DFT results

amorphous form of InGaZnO₄, Ga atom (bonded to 4 O; 2.47 Å from the defect) at interstitial H (charge +1; as a hydroxyl; nearest metals In at 2.5 Å, Ga at 2.5 Å, Zn at 2.5 Å, In at 2.5 Å and In at 3.0 Å) | HSE06 on r2SCAN geometries (remark: such values missed their lab check; a learned potential made the glass) | gallium-71 quadrupolar coupling C_Q: 28.0 MHz
amorphous form of Ga₂O₃, Ga atom (bonded to 5 O; 2.97 Å from the defect) at interstitial H (charge -1; as H on metal; nearest metals Ga at 1.5 Å, Ga at 2.9 Å, Ga at 2.9 Å, Ga at 3.0 Å and Ga at 3.0 Å) | r2SCAN (remark: such values missed their lab check; a learned potential made the glass; usually not the lowest form at this charge; includes a lasting rearrangement of the glass) | gallium-71 quadrupolar coupling C_Q: 17.3 MHz | EFG asymmetry parameter η: 0.66